DFT results

GGA-PBEsol predicts that ordered ScAs0.75P0.25 (Pm-3m, #221) has a volume of 19.4 Å³ per atom.